{"compound": "polar orthorhombic hafnia", "space_group": "Pca2_1, No. 29", "system": "(Si_Hf + H_i) complex, charge 0, spin 1/2, about C1 symmetry, nucleus: O with 1 Si at 1.64 Å and 2 Hf at 2.19 to 2.21 Å, 1.64 Å from the atom with the most spin", "method": "r2SCAN on HSE06 geometries", "remark": "this charge is never the stable one; the electron may be partly the host's own; the sign means little, as η is near 1", "electric quadrupole interaction constant eQV_zz/h of O-17 [MHz]": -2.83}
{"compound": "perovskite BaTiO3 with 4 Na for Ba and 4 Ta for Ti in 8 formula units", "system": "one quasi-random cell, stress-free, space group Cc, pseudocubic axes a ≤ b ≤ c", "method": "PBEsol", "remark": "not checked against measurements; the cell is polar, so this may be a frozen ferroelectric's response; includes local shifts around the defects", "point-charge polarization with formal ionic charges [μC cm⁻²]": 12.8}
{"compound": "cobalt disilicide", "space_group": "Fm-3m, No. 225", "system": "randomly placed In atoms on Si sites, defect-to-lattice-site ratio 2.9:100, corresponding to 4% of the silicon positions", "method": "PBEsol", "DOS at EF [states/(eV atom)]": 0.37}
{"compound": "amorphous indium gallium oxide with an atomic In:Ga ratio of 2:1", "system": "O atom (bonded to 3 In and 1 Ga at 2.04 to 2.35 Å), pristine, quenched model 4", "method": "r2SCAN with semicore states", "remark": "such values missed their lab check; a learned potential made the glass", "¹⁷O quadrupole coupling C_Q (eQV_zz/h) [MHz]": -1.72}
{"compound": "trinickel silicide", "space_group": "Pm-3m, No. 221", "system": "Br trapped at a vacancy of Si, bromine absorbed from gaseous Br2 at a site bordered by 12 Ni, counting the cost of creating the vacancy by moving one Si to its elemental phase", "method": "r2SCAN+rVV10 on rescaled r2SCAN geometries", "remark": "not checked against measurements", "E_sol (no ZPE) [eV]": 4.71, "dissolution energy with r2SCAN zero-point correction [eV]": 4.72}
{"compound": "tetragonal P42/nmc Hf0.5Zr0.5O2 co-doped with Y on 6.25% of cation sites and Cl on 3.12% of anion sites", "system": "fully relaxed Hf15Zr15Y2O62Cl2 supercell, one special quasi-random structure", "method": "HSE06", "remark": "not checked against measurements; the tetragonal cell is distorted, and is tetragonal only on average", "computed bandgap (counting any defect levels) [eV]": 5.43}
{"compound": "Mo substituting for Ni at the coincidence interface of NiAl(110) with bcc Ta(110)", "system": "substituting on the most compressed Ni site, one solute atom per 0.70 nm², matched at 2:3 surface cells, rotated by 0°, Ta strained by 0.1% and 0.1%", "method": "r²SCAN", "remark": "not checked against measurements; an idealized interface, with no sites tried inside the Ta", "E_seg relative to a substitutional site in bulk NiAl (negative if bound) [eV]": 0.01}
{"compound": "Hf(NMe2)4 adsorbed on bare rutile GeO2(110)", "system": "coverage 0.93 per nm², reacted: split into HfC6H18N3 (on Ge and O) and C2H6N (on Ge), 1 Hf-N bond opened", "method": "RPBE-D3//r2SCAN+rVV10", "remark": "not checked against measurements; depends on the slab's thickness; other products may be lower", "reactive adsorption energy E_ads vs. gas-phase adsorbate (more negative = stronger binding) [eV]": -3.60}
{"compound": "AlN with an amorphous structure", "system": "reaction Al-N + H2S → Al-SH + H-N of one molecule with one Al-N bond, one representative bond of length 1.9 Å between the attacked Al (bound to 4 N) and the departing N (bound to 4 Al, at 112°, 116° and 121° to the bond)", "method": "r2SCAN+rVV10", "remark": "this method missed its lab check on reaction energies; a learned potential made the glass; other bonds change too; the search is unsure in glasses with a metal; the molecule falls apart with no barrier; the attacked bond doesn't fully break", "ΔG_rxn (25 °C, each gas at 1 bar) [eV]": 4.34, "ΔG_rxn (400 °C, each gas at 1 bar) [eV]": 5.04, "ΔG_rxn (900 °C, each gas at 1 bar) [eV]": 5.93}
{"compound": "monoclinic-phase HfO2 (P21/c) with 1.56% of anion sites occupied by S", "system": "σ = 0, Hf32O63S supercell", "method": "PBEsol", "remark": "not checked against measurements", "ε∞ (mean)": 5.08}
{"compound": "amorphous gallium zinc oxide with an atomic Ga:Zn ratio of 2:1", "system": "O atom (neighbours Ga at 1.90 Å (which has 4 O), Ga at 1.91 Å (4 O), Ga at 1.93 Å (4 O); 2.78 Å from the defect) at an O vacancy (charge 0; the missing O was bonded to 2 Ga and 1 Zn; nearest metals Ga at 1.7 Å, Zn at 1.7 Å, Ga at 2.4 Å, Ga at 3.2 Å and Ga at 3.5 Å)", "method": "LAK ΔSCF on r2SCAN geometries", "remark": "not checked against measurements; a learned potential made the glass", "O 1s chemical shift in binding energy, referenced to the average of all O sites in the defect-free film [eV]": 0.86}
{"compound": "short-circuited Pt/o-Hf0.5Zr0.5O2/Pt heterostructure (polar Pca2_1 phase, all layers (111)-oriented)", "system": "6 cation planes thick, ordered alloy, fcc Pt strained to fit the film, abrupt single-domain model, polarization counted from cubic fluorite, with 1 O added for each outermost cation at its top interface, polarized toward the top interface", "method": "RPBE on r2SCAN+rVV10 geometries", "remark": "not checked against measurements; an electrode reconstructed; an electrode reconstructed in the reference capacitor", "Δ(E_CBM − EF) at the top interface relative to the stoichiometric termination [eV]": 0.87}
{"compound": "(101) surface of α-cristobalite SiO2 with 4.9 Q³ silanols/nm²", "system": "band of the O-H stretch of weakly hydrogen-bonded OH bonded to Si (the lower in wavenumber of 2 such; one mode per cell) at the reacting site after the step O-H* + MoCl5 → O-MoCl4* + HCl, in-plane cell area of 1.6 nm²", "method": "rev-vdW-DF2", "remark": "such values missed their lab check in r2SCAN+rVV10; the product may have lower forms", "harm. freq. [cm⁻¹]": 3525}
{"compound": "formation of Mo(SiF2I)I3 from MoI4 and SiF2 via gas-phase insertion", "method": "ωB97X-D3(BJ)", "reaction entropy ΔSr (298 K, 1 bar) [J/(mol K)]": -160.4, "zero-point vibrational energy contribution to the heat of reaction [kJ mol⁻¹]": 7.1}
{"compound": "the reaction Hf(NH2)CpCl2* → Hf(NH2)Cl2* + (Cp)* on Hf/N-terminated HfN(100)", "method": "RPBE//rev-vdW-DF2", "remark": "close to its periodic image, so may depend on the cell's size", "forward barrier Ea,fwd, referenced to the adsorbed reactant [eV]": 1.07}
{"compound": "reaction Al(EtCp)I* → AlI* + (EtCp)* on Al-terminated NiAl(100)", "method": "harmonic transition-state theory on optB88-vdW//rev-vdW-DF2", "remark": "the same calculation in rev-vdW-DF2 missed its lab check on barriers; an adsorbate's ring lies on the surface, and has nearly left its metal; the barrier may be far too high, as the path may not begin at the reactant's lowest pose", "decadic logarithm of the forward rate coefficient in s⁻¹ at 200 °C": 7.9, "decadic logarithm of the forward rate coefficient in s⁻¹ at 300 °C": 9.0, "decadic logarithm of the forward rate coefficient in s⁻¹ at 400 °C": 9.8}
{"compound": "single Mo adatom on one layer of pseudomorphic Ru on W(110)", "method": "RPBE", "remark": "not checked against measurements; the clean slab's structure differs between functionals; the added element's arrangement is assumed", "adatom migration barrier for hopping in the most favorable direction [eV]": 0.688, "adatom–surface atom exchange barrier, Eex [eV]": 0.703}
{"compound": "rhombohedral LAO", "system": "Fe_Al center, total magnetization (μB): 5 for q = 0, 4 for q = -1", "method": "r²SCAN", "generalised configuration coordinate offset ΔQ between the 0 and -1 charge states [amu^½ Å]": 2.02, "largest atom displacement on changing charge state, 0/-1 [Å]": 0.08}
{"compound": "tetragonal STO", "space_group": "I4/mcm, No. 140", "system": "Ag_Ti center, total magnetization (μB): 1 for q = -2, 0 for q = -3", "method": "r²SCAN", "remark": "depends on the cell's size; may include a distortion of the host itself; from an extrapolated curve; such barriers missed their lab check, and real ones can be far lower", "ΔEb for hole capture, q = -3 (classical, from potential energy curves along the configuration coordinate) [eV]": 0.28}
{"compound": "ZnO in the P63mc structure containing 8.8×10²⁰ cerium impurities per cubic centimeter on 2.08% of the zinc lattice positions", "system": "dopants neutral and periodically arranged, cell fixed at undoped r2SCAN, Wyckoff site symmetry m, no SOC", "method": "r²SCAN", "remark": "not checked against measurements; another form is close in energy, and other methods may prefer it; the relaxation didn't fully converge", "mean energy of the lowest majority-spin Ce f level in the conduction band (above the valence band edge) [eV]": 2.22, "bottom of the lowest majority-spin Ce f level in the conduction band (above the valence band edge) [eV]": 2.21, "top of the lowest majority-spin Ce f level in the conduction band (above the valence band edge) [eV]": 2.23, "filling of the lowest majority-spin Ce f level in the conduction band [%]": 92, "share on Ce of the lowest majority-spin Ce f level in the conduction band [%]": 96}
{"compound": "the reaction SiH4* → SiH3* + H* on Si-terminated NiSi2(111) precovered with 7.8 CO per nm²", "system": "1.15 nm² cell", "method": "harmonic transition-state theory on rev-vdW-DF2", "remark": "this method missed its lab check on clean surfaces' barriers; the surface itself rearranges; the layer rearranges into a lower form than its reference; an adsorbed state may be short-lived; the layer has a lower arrangement that the search missed; counts from the reactant's rearranged layer; the top may be too high, as its layer is in a higher form than the reactant's; the layer is metastable; only an estimate, as no saddle converged", "decadic logarithm of the forward rate coefficient in s⁻¹ at 200 °C": 5.8, "decadic logarithm of the forward rate coefficient in s⁻¹ at 300 °C": 6.9, "decadic logarithm of the forward rate coefficient in s⁻¹ at 400 °C": 7.7}
{"compound": "reaction Ti(N(CH3)2)3Cp(g) + 2 SiH4(g) → TiSi2(s) + CpH(g) + 3 CH3NCH2(g) + 5 H2(g)", "method": "CCSD(T) with measured sublimation enthalpies and rev-vdW-DF2's formation energy of the solid", "reaction enthalpy ΔH at T = 298 K [eV]": 3.30}
{"compound": "clean GaN(10-10) surface", "system": "Cl atom (bonded to Ga of the surface) of reacted Si2Cl6 (split into Cl4Si2 (on Ga and N) and 2 × Cl (on Ga)), 1.01 nm⁻² coverage", "method": "r2SCAN ΔSCF on r2SCAN+rVV10 geometries", "remark": "not checked against measurements; other products may be lower", "Cl 2p3/2 core-electron binding energy shift (ΔCEBE) relative to Cl bound to Si in an isolated Si2Cl6 molecule [eV]": -3.65, "initial-state component of the Cl 2p3/2 binding energy shift with respect to Cl bound to Si in gaseous Si2Cl6 [eV]": -2.15, "final-state term of ΔBE(Cl 2p3/2) vs. gas-phase Si2Cl6 (reference Cl bonded to Si) [eV]": -1.50}
{"compound": "amorphous In-Ga-Zn-O (In:Ga:Zn = 2:3:1)", "system": "Zn atom (bonded to 4 O at 1.96 to 2.03 Å), pristine, quenched model 3", "method": "LAK on r2SCAN geometries", "remark": "such values missed their lab check; a learned potential made the glass; the sign means little, as η is near 1", "⁶⁷Zn quadrupolar coupling constant C_Q [MHz]": -12.1}
{"compound": "Te adatom on a freestanding 2H-WSe2 monolayer", "method": "r2SCAN+rVV10", "preferred charge state when the Fermi level lies at the middle of the band gap [e]": 0.00}
{"compound": "H-decorated V_Si near the HfSiO4/Si(001) interface", "system": "depth 3.1 Å in the Si, upper (001) face against HfSiO4, interface 1", "method": "r²SCAN", "remark": "one site in one model; includes a wider rearrangement of the stack; the defect moves or rebonds away from this site; its depth differs with its charge; not checked against measurements", "E_bind (EF at Si VBM, relative to interstitial H at 7.9 Å depth in Si, positive = bound) [eV]": 0.85}
{"compound": "palladium silicide", "space_group": "P-62m, No. 189", "system": "cleavage on the (10-10) plane, isotypic with Fe2P, fracture between layers 1.49 Å apart, one face exposing Pd and Si, the other exposing Pd", "method": "r²SCAN", "surface broken bond density Db [per nm²]": 44.1, "longitudinal elastic constant normal to the plane [GPa]": 255}
{"compound": "(001)-oriented anatase TiO2 after surface hydroxylation (4.7 × 10¹⁴ terminal OH groups/cm²)", "system": "F atom (bonded to Mo, and to Ti of the surface; F-Mo 2.06 Å, F-surface Ti 2.03 Å) of intact adsorbed MoF6, 0.78 nm⁻² coverage", "method": "PBEsol ΔSCF on r2SCAN+rVV10 geometries", "remark": "not checked against measurements; the real surface's full reconstruction is left out; at best metastable, as a reacted form is lower", "F 1s core-electron binding energy shift (ΔCEBE) relative to F bound to Mo in an isolated MoF6 molecule [eV]": -2.29}
{"compound": "amorphous In-Ga-Zn oxide (In:Ga:Zn = 1:1:4)", "system": "In atom (bonded to 6 O; 3.70 Å from the defect) at an O vacancy holding one H (charge +1; as H on metal; the missing O was bonded to 1 In and 3 Zn; nearest metals Zn at 1.8 Å, Zn at 1.8 Å, Zn at 2.0 Å, In at 2.4 Å and Ga at 3.6 Å)", "method": "r²SCAN", "remark": "not checked against measurements; a learned potential made the glass; without the cell's charged background, about 0.2 eV higher per unit of positive charge; with the core hole its sign may differ", "initial-state In 1s binding energy relative to the average for indium in the defect-free film [eV]": 0.08, "initial-state In 1s core-level binding energy shift relative to the same atom in the defect-free structure [eV]": -0.06}
{"compound": "bare Pt(111)", "system": "ordered monolayer of the carboxylic acid C19H38O2 (R-COOH → RCOO* + ½ H2, R = octadecyl)", "method": "r2SCAN+rVV10 on rev-vdW-DF2 geometries", "remark": "this kind of calculation missed its lab check", "grafting density giving the lowest per-molecule energy (of 3.75, 4.28 and 5) [molecules/nm²]": 4.28}
{"compound": "sphalerite-type AlN with 2.08% Ti occupancy of the cation sites and 2.08% C occupancy of the anion sites", "system": "fully relaxed Al47TiCN47 supercell, one special quasi-random structure", "method": "r2SCAN+rVV10", "cell volume per cation [Å^3]": 20.92}
{"compound": "hydroxylated monoclinic ZrO2 (-111) with a bridging OH coverage of 4.5 per nm²", "system": "ordered monolayer of the aminosilane C12H29NSi (O-H* + R-SiMe2(NMe2) → O-SiMe2R* + HNMe2, R = octyl), molecular coverage 2.25 nm⁻², 1 per periodic cell", "method": "rev-vdW-DF2", "remark": "this kind of calculation missed its lab check; such tilts were far too large; includes a rearrangement of the surface", "chain tilt angle from the surface normal [degrees]": 66}